Simulation summary

Calculations on N on O's site in amorphous InGaZnO4 (at an O site originally bonded to Zn at 1.91 Å, In at 2.09 Å, In at 2.18 Å, In at 2.27 Å) with DD-PBE0 (remark: a learned potential made the glass; not checked against measurements, and a related check on crystals missed; a single hole may be bound too weakly; one site in one model) yield an effective Hubbard correlation energy U of the defect of 0.58 eV.